1. hexagonal NbSi$_{2}$ (P6$_{2}$22), free-standing wire, 0.87 nm across and running along [0001],, 27 atoms per repeat, as Nb9Si18: r2SCAN meta-GGA (remark: not checked against measurements; partly reconstructed from the ideal cut; magnetic here, unlike the bulk, perhaps spuriously) energy per atom relative to the bulk crystal at 0 K 0.907 eV atom⁻¹, surface excess energy based on nominal area at 0 K 2.17 J m-2